Simulation summary

At the PBEsol (partly with r2SCAN force constants) + T-matrix and Boltzmann transport level, Cr$_\text{Al}$ in wurtzite AlN [P6$_3$mc] (charge state 0, 3 unpaired spins, defect concentration 1e20 cm⁻³, at 300 K in the relaxation time approximation) (remark: the same calculation in r2SCAN missed its lab check; leaves out scattering by the defect's spin or reorientation; from a small supercell, whose images affect the defect strongly; the force constants are rough; sensitive to a small gap between the defect's levels) shows a phonon frequency (below which 50% of the heat is carried) of 6.3 THz and a phonon mean free path (below which 50% of the heat is carried) of 66 nm.

At the r2SCAN + T-matrix and Boltzmann transport level, Sn$_\text{C}$ in 3C-SiC [F$\bar{4}$3m] (within the relaxation time approximation at 300 K, 1 × 10^20 defects per cm^3, each with charge +3 and 3 unpaired electrons, no scattering by free carriers) (remark: this method missed its lab check on dopants that give free carriers; the defect's scattering is probably a little low; leaves out scattering by the defect's spin or reorientation; may not be converged in the phonon mesh) shows a phonon frequency (below which 50% of the heat is carried) of 3.8 THz and a phonon mean free path (below which 50% of the heat is carried) of 290 nm.

According to PBEsol (partly with r2SCAN force constants) + T-matrix and Boltzmann transport, Ce on Ga's site in beta-Ga2O3 [C2/m] (octahedral Ga site, charge +1, no free-carrier scattering, 1e20 defects/cm³, 300 K, relaxation-time approximation) (remark: the same calculation in r2SCAN missed its lab check on dopants that give free carriers; the defect's scattering is probably a little low) has a phonon frequency (below which 50% of the heat is carried) of 2.2 THz and a phonon mean free path (below which 50% of the heat is carried) of 36 nm.

According to HSE06 (partly with r2SCAN force constants) + T-matrix and Boltzmann transport, C on Zn's site in ZnTe [F-43m] (neutral, 1e20 defects/cm³, 300 K, relaxation-time approximation) (remark: the same calculation in r2SCAN missed its lab check; from a small supercell, whose images affect the defect strongly) has a phonon frequency (below which 50% of the heat is carried) of 0.92 THz and a phonon mean free path (below which 50% of the heat is carried) of 180 nm.

According to HSE06 (partly with r2SCAN force constants) + T-matrix and Boltzmann transport, Al$_\text{Si}$ in β-Si$_3$N$_4$ [P6$_3$/m] (RTA solution at 300 K, charge-neutral centers with 1 unpaired electron, N$_{def}$ = 1×10^20 cm^-3) (remark: the same calculation in r2SCAN missed its lab check; leaves out scattering by the defect's spin or reorientation; this method makes the pure crystal's conductivity far too high) has a phonon frequency (below which 50% of the heat is carried) of 3.8 THz and a phonon mean free path (below which 50% of the heat is carried) of 350 nm.

At the HSE06 (partly with r2SCAN force constants) + T-matrix and Boltzmann transport level, B$_\text{i}$ in diamond cubic Si (-1 charge state, 1 × 10²⁰ defects per cm³, at 300 K within the relaxation time approximation, excluding scattering by free carriers) (remark: the same calculation in r2SCAN missed its lab check on dopants that give free carriers; rough, as its electronic state depends on the k-points) shows a phonon frequency (below which 50% of the heat is carried) of 1.5 THz and a phonon mean free path (below which 50% of the heat is carried) of 1900 nm.

At the r2SCAN + T-matrix and Boltzmann transport level, Ir$_\text{Si}$ in zinc-blende Ge$_{0.5}$Si$_{0.5}$ [F$\bar{4}$3m] (single-mode RTA at T = 300 K, ordered approximant, net defect charge +1 e, 1×10²⁶ defects/m³, e-ph scattering omitted) (remark: this method missed its lab check on dopants that give free carriers; the real, disordered material conducts heat much less well) shows a phonon frequency (below which 50% of the heat is carried) of 1.7 THz and a phonon mean free path (below which 50% of the heat is carried) of 110 nm.

According to HSE06 (partly with r2SCAN force constants) + T-matrix and Boltzmann transport, As$_\text{i}$ in zinc-blende BP [F$\bar{4}$3m] (+1 charge state, 1 × 10²⁰ defects per cm³, at 300 K within the relaxation time approximation, excluding scattering by free carriers) (remark: the same calculation in r2SCAN missed its lab check on dopants that give free carriers; from a small supercell, whose images affect the defect strongly) has a phonon frequency (below which 50% of the heat is carried) of 3.6 THz and a phonon mean free path (below which 50% of the heat is carried) of 120 nm.